DFT results

Q: What does PET-OMat corrected by r2SCAN+rVV10, by classical dynamics give for Na3DyCl6 in C2 (element: Na, temperature: 600, vacancies: 2)?
A: The log₁₀ of the sodium self-diffusion coefficient (or its upper limit) from molecular dynamics with a DFT-corrected interatomic potential at 600 K with 2% of Na sites vacant is -5.64 cm²/s, the log₁₀ σ_Na (ionic, 600 K, 2% of Na sites vacant, value or upper limit) is -0.92 log₁₀ of S/cm and the Ea for Na diffusion (2% Na-site vacancies, DFT-corrected MLIP-MD) is 0.41 eV.

Q: What does PET-MAD corrected by r2SCAN, by classical dynamics give for NaBH3 in C2/m (element: Na, temperature: 600, vacancies: 2)?
A: The log₁₀ of the sodium self-diffusion coefficient (or its upper limit) from molecular dynamics with a DFT-corrected interatomic potential at 600 K with 2% of Na sites vacant is -6.34 cm²/s, the log₁₀ σ_Na (ionic, 600 K, 2% of Na sites vacant, value or upper limit) is -1.36 log₁₀ of S/cm and the Ea for Na diffusion (2% Na-site vacancies, DFT-corrected MLIP-MD) is 0.62 eV.

Q: What does PET-OMat corrected by r2SCAN, by classical dynamics give for Na3TbCl6 in Pca21 (element: Na, temperature: 600, vacancies: 2)?
A: The log₁₀ of the sodium self-diffusion coefficient (or its upper limit) from molecular dynamics with a DFT-corrected interatomic potential at 600 K with 2% of Na sites vacant is -5.42 cm²/s, the log₁₀ σ_Na (ionic, 600 K, 2% of Na sites vacant, MD with DFT-corrected potential, value or upper limit) is -0.57 S/cm and the Ea for Na diffusion (2% Na-site vacancies, DFT-corrected MLIP-MD) is 0.35 eV.

Q: What does PET-MAD corrected by r2SCAN, by classical dynamics give for Na4BaO3 in C2/m (element: Na, temperature: 600, vacancies: 2)?
A: The log₁₀ of the sodium self-diffusion coefficient (or its upper limit) from molecular dynamics with a DFT-corrected interatomic potential at 600 K with 2% of Na sites vacant is -5.68 cm²/s, the log₁₀ σ_Na (ionic, 600 K, 2% of Na sites vacant, value or upper limit) is -0.21 log₁₀ of S/cm and the Ea for Na diffusion (2% Na-site vacancies, DFT-corrected MLIP-MD) is 0.25 eV.

Task: estimate the PET-MAD corrected by r2SCAN+rVV10, by classical dynamics result for sodium yttrium bromide (Na3YBr6) in P-31c (element: Na, temperature: 600, vacancies: 2).
Answer: log₁₀ of the sodium self-diffusion coefficient (or its upper limit) from molecular dynamics with a DFT-corrected interatomic potential at 600 K with 2% of Na sites vacant -5.93 cm²/s and log₁₀ σ_Na (ionic, 600 K, 2% of Na sites vacant, value or upper limit) -1.08 log₁₀ of S/cm

Task: estimate the PET-OMat corrected by r2SCAN, by classical dynamics result for Na2Ba2UO2S4 in P-1 (remark: an upper limit).
Answer: log₁₀ of the sodium self-diffusion coefficient (or its upper limit) from molecular dynamics with a DFT-corrected interatomic potential at 600 K with 2% of Na sites vacant -7.04 cm²/s and log₁₀ σ_Na (ionic, 600 K, 2% of Na sites vacant, value or upper limit) -2.68 log₁₀ of S/cm

Q: What does PET-MAD corrected by r2SCAN, by classical dynamics give for sodium aluminum tetrafluoride (NaAlF4) in Cmcm (element: Na, temperature: 600, vacancies: 2) (remark: perhaps an upper limit)?
A: The log₁₀ of the sodium self-diffusion coefficient (or its upper limit) from molecular dynamics with a DFT-corrected interatomic potential at 600 K with 2% of Na sites vacant is -6.67 cm²/s.

Q: What does PET-MAD corrected by r2SCAN, by classical dynamics give for KNa2RhH4 in I4/m (element: Na, temperature: 600, vacancies: 2) (remark: an upper limit)?
A: The log₁₀ of the sodium self-diffusion coefficient (or its upper limit) from molecular dynamics with a DFT-corrected interatomic potential at 600 K with 2% of Na sites vacant is -7.22 cm²/s and the log₁₀ σ_Na (ionic, 600 K, 2% of Na sites vacant, value or upper limit) is -2.52 log₁₀ of S/cm.